DFT results

HSE06 hybrid DFT run on trigonal Cd2Zn2S3Te (P3m1), lattice fixed to that of Mg2Zn2S3Te finished: calculated band-gap energy = 0.52 eV
MS-B86bl run on rhombohedral HfZrGeP (R3m) finished: calculated band-gap energy = 0.00 eV
DFT (PBEsol) run on ZrHfGa6 (P4/mmm) finished: calculated band-gap energy = 0.00 eV
HSE06 hybrid DFT run on tetragonal FeSi2 (P4/mmm), +2% uniaxial deformation along [001] finished: calculated band-gap energy = 0.00 eV [lab value: unstrained FeSi2 (β, Cmce): band gap = 0.87 eV (pseudo-direct, approximate)]
MS0 run on Zr3Te (P4/mmm) finished: calculated band-gap energy = 0.00 eV
r2SCAN meta-GGA run on tetragonal K2LiScI2Br4 (I4/m) finished: calculated band-gap energy = 3.22 eV
r2SCAN meta-GGA run on tetragonal WNi8 (I4/mmm) finished: calculated band-gap energy = 0.00 eV
DFT (PBEsol) run on tetragonal Nb5Re (P4/mmm) finished: calculated band-gap energy = 0.00 eV
rev-vdW-DF2 run on 21R-SiC (R3m) finished: calculated band-gap energy = 1.88 eV [lab value: band gap = 2.86 eV (21R, 4.2 K, indirect, exciton gap (exciton binding energy not added))]
HSE06 hybrid DFT run on CrMoAu10 (C2/m) finished: calculated band-gap energy = 0.00 eV
r²SCAN+rVV10 run on orthorhombic ScMnFe2Co2 (Imm2) finished: calculated band-gap energy = 0.00 eV
optB86b-vdW run on trigonal Hg2Mg4SeTe5 (P3m1), uniaxial ε_[11-20] = +1.6%, ε_⊥ = 0 finished: calculated band-gap energy = 0.00 eV